{"compound": "CH3CC* + O* -> CH2CC* + OH* on Mo (321)", "method": "RPBE//rev-vdW-DF2", "remark": "not checked against measurements", "ΔE_r (each adsorbed species calculated separately) [eV]": 0.44}
{"compound": "reaction Ru(cymene)* + O* → Ru(cyclo[C(C(CH3)2)CHCHC(CH3)CHCH])* + OH* on Ru(0001)", "system": "cymene: p-cymene", "method": "r²SCAN+rVV10//rev-vdW-DF2", "remark": "this method puts whole depositions too far uphill", "ΔE_r (each adsorbed species calculated separately) [eV]": 0.14}
{"compound": "decomposition of surface-bound RuCl2(CO)3 to RuCl2(CO)2* and CO* on Ru/Si-terminated CsCl-type RuSi (110)", "method": "RPBE//rev-vdW-DF2", "remark": "this method puts whole depositions too far uphill", "ΔE_r (each adsorbed species calculated separately) [eV]": -0.83}
{"compound": "C2H2* dissociation to 2 CH* on the Rh(111) surface covered with 3.0 CHC per nm²", "system": "supercell area of 1.01 nm²", "method": "rev-vdW-DF2", "remark": "not checked against measurements", "ΔE_r (each adsorbed species calculated separately) [eV]": -0.32}
{"compound": "H-covered Si(110) surface, apart from the reacting sites", "system": "reaction SiCl2(g) → SiCl2* (addition to dangling bonds; the Si atom bridges the two sites) at two bonded surface atoms (bare Si and bare Si), 1.25 nm² supercell", "method": "RPBE//r²SCAN+rVV10", "remark": "not checked against measurements", "energy of the product relative to the separated reactants [eV]": -1.46}
{"compound": "elementary step CHCHO* + * → C2H2* + O* on W(110)", "method": "r²SCAN+rVV10//rev-vdW-DF2", "remark": "not checked against measurements", "ΔE_r (each adsorbed species calculated separately) [eV]": -2.87}
{"compound": "reaction Ti(CH3)* + H* → Ti* + CH4* on Al-terminated γ-TiAl(110)", "method": "RPBE//rev-vdW-DF2", "remark": "this method puts whole depositions too far uphill; may include the slab's own magnetism", "ΔE_r (each adsorbed species calculated separately) [eV]": 0.20}
{"compound": "ScBr2* + H* → ScBr* + HBr* on Al3Sc(111) (Al/Sc termination)", "method": "optB88-vdW//rev-vdW-DF2", "remark": "this method puts whole depositions too far uphill", "ΔE_r (each adsorbed species calculated separately) [eV]": 2.81}
{"compound": "breakdown of Ti(C6H6)(NH2) already adsorbed on N/Ti-terminated TiN(100) into Ti(C6H6)* and NH2*", "method": "rev-vdW-DF2", "remark": "this method puts whole depositions too far uphill", "ΔE_r (each adsorbed species calculated separately) [eV]": 1.41}
{"compound": "the reaction cyclo[C(CH2CH3)(SiH2)CHCHCHCH]* → (EtCp)* + SiH2* on Ni/Si-terminated NiSi(111)", "method": "RPBE//rev-vdW-DF2", "remark": "not checked against measurements", "ΔE_r (each adsorbed species calculated separately) [eV]": -0.86}
{"compound": "β-Si3N4(0001) with surface group densities of 6.0 nm⁻² for NH2 and 6.0 nm⁻² for NH", "system": "etch step (*N)2(*NH)Hf(NH2) + HF(g) + H2O(g) → (*N)2(*NH)HfF + H2O(g) + NH3(g) (HF replacing NH2, with H2O as the proton's relay; Hf in place of the reacting Si atom; the site also has a dative bond to *NH), cell area 1.50 nm²", "method": "RPBE//r²SCAN+rVV10", "remark": "not checked against measurements", "relative energy of the separated products (separated reactants = 0) [eV]": -1.49, "energy of the adsorbed products relative to the separated reactants [eV]": -1.77, "energy required to desorb both gaseous products [eV]": 0.28}
{"compound": "dissociation of adsorbed Mo(NH3)Br3 into adsorbed Mo(NH2)Br3 and H on Mo/N-terminated β-Mo2N(001)", "method": "rev-vdW-DF2", "remark": "this method puts whole depositions too far uphill", "ΔE_r (each adsorbed species calculated separately) [eV]": -1.16}
{"compound": "Ta(NH)Br2* → Ta(NH)Br* + Br* on the N-terminated ε-TaN(10-11) surface", "method": "rev-vdW-DF2", "remark": "this method puts whole depositions too far uphill", "ΔE_r (each adsorbed species calculated separately) [eV]": -0.14}
{"compound": "clean C54-TiSi2(001)", "system": "reaction HfCl4 → HfCl3* + Cl* at a full inhibitor layer of acetic acid (bound by AcOH → C2H3O2* + H*; 3.2 per nm²), surface cell area 1.57 nm²", "method": "r²SCAN+rVV10", "remark": "not checked against measurements; the slab has a lower form", "reaction energy from the separated reactants to the adsorbed products [eV]": -1.44}
{"compound": "elementary step Si2H6* → 2SiH3* on the Cu(111) surface", "method": "rev-vdW-DF2", "remark": "not checked against measurements; an adsorbate has partly split", "ΔE_r (each adsorbed species calculated separately) [eV]": -0.20}
{"compound": "reaction Ta((CH3)3CN)(N(CH3)2)* → Ta((CH3)3CN)* + N(CH3)2* on Al-terminated Al3Ta(110)", "method": "r²SCAN+rVV10//rev-vdW-DF2", "remark": "this method puts whole depositions too far uphill", "ΔE_r (each adsorbed species calculated separately) [eV]": 0.82}
{"compound": "CH3C(CH)OH* → CH3C(CH)O* + H* on the Al-terminated RuAl(100) surface", "method": "optB88-vdW//rev-vdW-DF2", "remark": "not checked against measurements", "ΔE_r (each adsorbed species calculated separately) [eV]": -1.07}
{"compound": "OSiO* → SiO* + O* on the Si-terminated CoSi2(111) surface", "method": "rev-vdW-DF2", "remark": "not checked against measurements", "ΔE_r (each adsorbed species calculated separately) [eV]": 1.18}
{"compound": "non-crystalline SiO2", "system": "reaction Si-O + NH3 → Si-NH2 + H-O of one molecule with one Si-O bond, for one 1.63 Å Si–O bond chosen for its low-energy transition state, attacked Si coordinated by 4 O, leaving O by 2 Si, Si–O–Si angle 143°", "method": "r²SCAN+rVV10", "remark": "this method missed its lab check on reaction energies; a learned potential made the glass", "product-state energy with the free molecule plus empty glass as the zero of energy (negative = more stable) [eV]": -0.37}
{"compound": "SiO2 glass with six Si atoms per OH group (represented by Si36O75H6)", "system": "reaction Si-OH + HCl → Si-Cl + H2O of one molecule with one Si-OH bond, mean value for 3 representative bonds", "method": "PBE0-D3(BJ) on r²SCAN+rVV10 geometries", "remark": "the same calculation in r2SCAN+rVV10 missed its lab check on reaction energies; the glass is a bond-switching model", "E_products − E_reactants (free molecule and empty glass as reactants, byproduct removed to the gas phase) [eV]": 0.25}
{"compound": "elementary step CH3CHC* + * → CH2CHC* + H* on Co(0001)", "method": "r²SCAN+rVV10//rev-vdW-DF2", "remark": "not checked against measurements", "ΔE_r (each adsorbed species calculated separately) [eV]": -0.16}
{"compound": "biaxially strained (−3.0%) clean Si(001)-(2×1)", "system": "reaction P (adatom) + Si (top layer) → P (top layer) + Si (adatom) (an adatom's exchange into the top layer), 2.22 nm² supercell", "method": "RPBE//r²SCAN+rVV10", "remark": "not checked against measurements", "energy change of the reaction [eV]": 0.28, "ΔE to the best-site product found [eV]": -0.15}
{"compound": "a-HfO2 (6.7 OH/nm²)", "system": "reaction [C6H5S]* + Hf(NMe2)4 → NMe2* + [C6H5S]Hf(NMe2)3 (Hf(NMe2)4 = tetrakis(dimethylamido)hafnium) at a full inhibitor layer of benzenethiol (bound by PhSH + OH* → C6H5S* + H2O; 4.2 per nm²), less one molecule per cell,, surface cell area 1.19 nm²", "method": "ωB97M-V//r²SCAN+rVV10", "remark": "not checked against measurements; one patch of a glass that a learned potential made", "reaction energy from the separated reactants to the adsorbed products [eV]": -0.86}
{"compound": "borophosphosilicate glass (BPSG) with 3 B and 2 P atoms per 14 Si atoms (Si28B6P4O75 cell)", "system": "reaction Si-O + NH3 → Si-NH2 + H-O of one molecule with one Si-O bond, minimum encountered when sampling such bonds", "method": "PBE0-D3(BJ) on r²SCAN+rVV10 geometries", "remark": "the same calculation in r2SCAN+rVV10 missed its lab check on reaction energies; the glass is a bond-switching model", "product-state energy with the free molecule plus empty glass as the zero of energy (negative = more stable) [eV]": -0.30}
{"compound": "silicon-rich hydrogenated amorphous silicon nitride (SiN:H) with 13% H (modelled as Si52N56H16)", "system": "reaction Si-N + HF → Si-F + H-N of one molecule with one Si-N bond, at one 1.75 Å bond picked as typical, with the attacked Si bonded to 1 H and 3 N, and the leaving N to 3 Si at angles of 108° and 125° to the bond", "method": "r²SCAN+rVV10", "remark": "this method missed its lab check on reaction energies; the glass is a bond-switching model; the attacked bond doesn't fully break", "product-state energy with the free molecule plus empty glass as the zero of energy (negative = more stable) [eV]": 0.25}
{"compound": "MoI* → Mo* + I* on Si-terminated Mo3Si(110)", "method": "rev-vdW-DF2", "remark": "this method puts whole depositions too far uphill", "ΔE_r (each adsorbed species calculated separately) [eV]": 0.73}
{"compound": "CCN_ad → C2_ad + N_ad on PtSi (011) (Si-terminated, axes b < a < c)", "method": "r²SCAN+rVV10//rev-vdW-DF2", "remark": "not checked against measurements; the surface itself rearranges", "ΔE_r (each adsorbed species calculated separately) [eV]": 1.93}
{"compound": "breakdown of CHCNC already adsorbed on Al/Ir-terminated IrAl(110) into CHC* and CN*", "method": "r²SCAN+rVV10//rev-vdW-DF2", "remark": "not checked against measurements", "ΔE_r (each adsorbed species calculated separately) [eV]": -0.44}
{"compound": "breakdown of C2H5 already adsorbed on Si/Ti-terminated Ti5Si3(0001) into CH3* and CH2*", "method": "rev-vdW-DF2", "remark": "not checked against measurements; the program warned about an electronic state", "ΔE_r (each adsorbed species calculated separately) [eV]": -0.59}
{"compound": "a-Ta2O5 (4.7 OH/nm²)", "system": "reaction Ru(chd)(CO)3 → Ru(chd)(CO)2* + CO (Ru(chd)(CO)3 = tricarbonyl(1,3-cyclohexadiene)ruthenium), surface cell area 1.27 nm²", "method": "rev-vdW-DF2//r²SCAN+rVV10", "remark": "not checked against measurements; one patch of a glass that a learned potential made; the slab has a lower form", "reaction energy from the separated reactants to the adsorbed products [eV]": 0.42, "overall energy change of reaction from isolated reactants to isolated products [eV]": 0.56, "product desorption energy [eV]": 0.14}
{"compound": "SiN(CH3)2(ads) → N(CH3)2(ads) + Si(ads) on Si-terminated NiSi2(111)", "method": "rev-vdW-DF2", "remark": "not checked against measurements", "ΔE_r (each adsorbed species calculated separately) [eV]": -0.10}
{"compound": "a-Al2O3 (7.2 OH/nm²)", "system": "reaction O-H* + GaCl3 → O-GaCl2* + HCl at a full inhibitor layer of (dimethylamino)trimethylsilane (bound by SiMe3(NMe2) + H* → SiC3H9* + C2H7N; 2.7 per nm²), less one molecule per cell,, surface cell area 1.11 nm²", "method": "optB88-vdW//r²SCAN+rVV10", "remark": "not checked against measurements; one patch of a glass that a learned potential made; the slab has a lower form", "overall energy change of reaction from isolated reactants to isolated products [eV]": -1.21}